DFT results

At the LDA level, Ge3Si3N8 (Pm) (-1.5% biaxial strain in the (001) plane) shows a harmonic mean of the directional hole effective masses of 1.243 mₑ.